* SrPt2InGe (space group P4/nmm), (100) surface: DFT (r2SCAN) surface energy 0.85 J/m2
* La3SnO6 (space group R-3), (11-20) surface: DFT (r2SCAN) surface energy 0.71 J/m2
* LaPt2Zn4 (space group P42/mnm), (310) surface: DFT (r2SCAN) surface energy 1.21 J/m2
* Ti2Ni3Ge (space group P63/mmc), (20-23) surface: DFT (r2SCAN) surface energy 2.17 J/m2
* CaHfIr2(110) surface (space group Fm-3m): DFT (r2SCAN) surface energy 1.44 J/m2
* BiPdS(201) surface (space group P2_13): DFT (r2SCAN) surface energy 0.70 J/m2
* TaCu (space group P4/nmm), (001) surface: r2SCAN+rVV10 surface energy 2.22 J/m2
* Cs2K4O5Zn2(201) surface (space group P4_2/mnm): DFT (r2SCAN) surface energy 0.41 J/m2
* NSc6Zr2(100) surface (space group C2/c): DFT (r2SCAN) surface energy 1.37 J/m2
* Ga2Ta3(221) surface (space group P4/mbm): DFT (r2SCAN) surface energy 2.56 J/m2
* NbSi(112) surface (space group Cmcm): DFT (r2SCAN) surface energy 1.78 J/m2
* LiNi4O5 (space group C2/m), (201) surface: DFT (r2SCAN) surface energy 1.16 J/m2
* C7PSi4V20(101) surface (space group Cmm2): DFT (r2SCAN) surface energy 2.86 J/m2
* P (elemental phosphorus) (space group C2/m), (001) slab: r2SCAN+rVV10 surface energy 0.14 J/m2
* AlO3Sb(01-15) surface (space group R3m): r2SCAN+rVV10 surface energy 1.11 J/m2
* La3Ir2 (space group R-3), (10-10) surface: DFT (r2SCAN) (remark: perhaps lowered by a distortion) surface energy 0.84 J/m2